{"compound": "PtLi2Cs2O4", "space_group": "C2/m, monoclinic", "method": "DFT (r2SCAN)", "average Cs-site bond length (8 nearest neighbors) [Å]": 3.085}